DFT results

When a surface Hf atom (bonded to 3 O and 3 F, and to O of the adsorbate; 2.7 Å below the adsorbate-free surface's top heavy atom) beside intact adsorbed H2O on F-terminated amorphous HfO2 (6.7 F nm⁻²) (surface coverage 0.84 nm⁻²) is calculated with HSE06 ΔSCF on r²SCAN+rVV10 geometries (remark: its lab check passed, but had no case like this; one small patch, and a learned potential made the glass; the surface is metastable, as it has a lower form; its calibration, in a metal, may not carry over; a bond of the surface opens; less sure for a transition metal in a compound), the EB(Hf 4f7/2) (adsorbate-free surface E_vac = 0, calibrated to one experimental line) is 22.64 eV.